First-principles data

| formula | symmetry | theory | modulus of elasticity in shear [GPa] | E-modulus [GPa] |
|---|---|---|---|---|
| Mg3Cs2H8 | C2/m | r²SCAN | 12 | 31 |